We ran DFT (r2SCAN) on CdAs2O6 [P-31m] and found that its density is 5.97 g/cm³, its energy above competing phases is -70 meV/atom and its cohesive energy is 4.06 eV/atom.

We ran PBEsol on Al2O3: the α-Al2O3(0001) surface with 1 Cl, 1 F and 2 H added, and 1 O removed, structure 48389f and found that its energy from the start is -0.82 eV.

When KNb2O4 [Pmm2] is calculated with DFT (r2SCAN), the net moment is 0.0 μB/atom.

We ran DFT (PBE) on CeOs2 [Fd-3m] and found that its volume is 18 Å³/atom.

When Ca6AlSbO2 [Fm-3m] is calculated with DFT (r2SCAN), the volume is 22 Å³/atom.

We ran r2SCAN+D4 on WSeS [P-3m1] and found that its energy of formation is -0.8 eV/atom.

We ran PET-MAD, on a structure that it relaxed and DFT didn't on a (110)-oriented ScPt2In surface [Fm-3m] and found that its adsorption energy of O by a learned potential, which relaxed the structure is -0.52 eV, its adsorption energy of CO by a learned potential, which relaxed the structure is -1.21 eV and its adsorption energy of O less that of CO by a learned potential, which relaxed the structure is 0.69 eV.

We ran the study of a defect (r2SCAN, against HSE06's band edges) on interstitial H in BaMg2Sb2 [Pnma] and found that its defect's formation energy in mid-gap, under the growth that favours it is 1.31 eV.

We ran drift-diffusion with HSE06 capture coefficients and radiative matrix elements, and fixed Auger coefficients on Ba in 10 nm of Ga24In12N36 and found that its internal quantum efficiency at 1000 A/cm² is 31.0 %.

When Ga2TeS2 [I41md] is calculated with HSE06+D3, the net moment is 0.0 μB/atom.

When SnS with 10% SnSe, doped with 10^19.42 cm⁻³ Li, grown at 200 °C with anion share 1 and 10^−1.5 bar of hydrogen, annealed at 200 °C is calculated with HSE (33% exact exchange) defect energies in mass action (remark: hydrogen from H2 or its compound with the anion, whichever gives it the lower chemical potential; in holes, at the solubility limit), the log10 of the doping limit per cm³ is 18.63.

When CaNiSi [Pnma] is calculated with DFT (r2SCAN), the energy of formation is -0.5 eV/atom.